At the PBEsol+D3 level, CsSrSb (P6₃/mmc, #194) shows an average volume per atom of 36.5 A^3/atom.
At the TM level, Ti6CuP2 (P-62m) shows an average volume per atom of 14.8 A^3/atom.
At the r2SCAN+D3(BJ) level, NbMoSe₄ (P-3m1, #164) (+1.5% uniaxial deformation along [11-20]) shows an average volume per atom of 21.4 A^3/atom.
At the DD-RSH-CAM level, NaAlO₂ (P6₃/mmc, #194) (at the lattice parameters of AgAlO₂) shows a calculated VBM–CBM gap of 4.77 eV.
According to sX-LDA, ordered Na₀.₅Li₀.₅ScS₂ (P3m1, #156) (biaxially strained by -4.5% in the (0001) plane, cell otherwise fixed) has a calculated minimum direct energy gap of 2.936 eV.
According to r2SCAN, Y4CuAg2In (R-3m) (on the lattice of La4CuAg2In) has a ⟨dNN⟩ of 3.176 Å and an Y-site bond distance averaged over the first neighbor shell of 3.416 Å.
According to PBEsol+DMFT, VHg (R-3m, #166) (remark: not the ground state) has a maximum long-time d-shell magnetic moment in the paramagnetic phase of 1.841 μB, a maximum instantaneous local moment of a d shell of 2.650 μB and an effective mass enhancement of 3.648.
According to PET-OMat-S (machine-learned potential), ordered Mg₀.₂Cd₀.₈S₀.₄Se₀.₆ (R3m, #160) has a shear modulus (VRH average) of 16.22 GPa, an E_VRH of 43.70 GPa, an elastic stiffness c11 of 73.83 GPa, an elastic stiffness c12 of 36.67 GPa, an elastic stiffness c13 of 32.26 GPa and an elastic stiffness c33 of 79.34 GPa.
At the HSE06+D3 level, La₂Te₂S (R-3m, #166) (+3% (0001) biaxial strain) shows a calculated VBM–CBM gap of 1.89 eV.
According to HSE06, ordered Ti₂Ru₃BiSb₀.₅As₀.₅ (Cm, #8) (-1% (001) biaxial strain) has a calculated VBM–CBM gap of 0.81 eV.
According to HSE06+D3(BJ), UNCl (P4/nmm) has a total magnetic moment per atom of 0.67 μB/atom.
According to PBEsol, UCuSn (P6₃/mmc, #194) (+3% (0001) biaxial strain) has a total magnetic moment per atom of 0.87 μB/atom.